Compound & Space group & Case & expt. & Functional & Result \\
\hline
BeZn5S4Te2 & Cm, #8 & - & - & PBEsol & bulk modulus B_0 67 GPa \\
LaCu2InO4 (lanthanum copper indium oxide) & P-3m1, #164 & (0001) in-plane biaxial strain of +3% & - & HSE06 & calculated bandgap 1.4 eV \\
Sc5Nb2O12 (scandium niobium oxide) & C2/m, #12 & (100) in-plane biaxial strain of -1.5% & - & PBEsol & mean atomic volume 11 Å³/atom \\
L12 triiron aluminide & Pm-3m, #221 & - & Fe3Al (Fm-3m): band gap 0 eV (metallic, no gap) & r2SCAN & calculated bandgap 0.0 eV \\
NaAg3ZrSe4 & P-43m & +2% biaxial strain in the (111) plane & - & r2SCAN & lowest zone-centre optic mode frequency (negative when imaginary) 34.94 1/cm; average high-frequency dielectric constant 5.185; directionally averaged long-wavelength refractive index 2.277 \\
In3Au6Bi2Sb (indium gold bismuth antimonide) & P1, #1 & - & - & PBEsol & calculated bandgap 0.0 eV \\
Ag3Cl2At & Imm2, #44 & - & - & DD-r²SCANH & calculated direct gap E_g,dir 2.765 eV \\
SnMoSe4 (tin molybdenum selenide) & Cm, #8 & - & - & optPBE-vdW & density of states within about 0.2 eV of the Fermi energy 0.487 states/eV per atom \\
InGeCrF6 & P3, #143 & +1.5% axial strain in the [11-20] direction & - & PBEsol+SOC & maximum spin magnetic moment on a single atom 2.816 μ_B; magnitude of the largest atomic orbital magnetic moment 0.041 μ_B \\
In2NAs & P3m1, #156 & (10-10) in-plane biaxial strain of +3% & - & r2SCAN & mean atomic volume 22 Å³/atom \\
Sc-Mn-Zn compound Sc3Mn2Zn & P4/mmm, #123 & - & - & PBEsol+DMFT & maximum long-time d-shell magnetic moment in the paramagnetic phase 2.123 μ_B; largest equal-time local magnetic moment of any d shell 2.705 μ_B \\
LiO & P42/mnm & -3% biaxial strain in the (001) plane & - & PBEsol & strain energy E_s 3.852 meV atom⁻¹; average in-plane stress (σ_xx + σ_yy)/2 (tensile > 0) -1.679 GPa \\